Formula & System & Method & Remark & Core-level O 1s binding-energy shift (relative to its element's mean in the defect-free film) [eV] \\
\hline
non-crystalline InGaZnO₄ formed by cooling at 3 kelvin per picosecond & O atom (neighbours Ga at 1.74 Å (which has 3 O), Zn at 1.95 Å (4 O), Zn at 2.00 Å (4 O); 3.03 Å from the defect) at an O vacancy (charge +2; the missing O was bonded to 1 In, 1 Ga and 1 Zn; nearest metals Zn at 2.2 Å, Ga at 2.5 Å, In at 2.7 Å, Ga at 3.2 Å and In at 3.4 Å) & LAK ΔSCF on r2SCAN geometries & not checked against measurements; a learned potential made the glass; without the cell's charged background, about 0.2 eV higher per unit of positive charge & 0.47 \\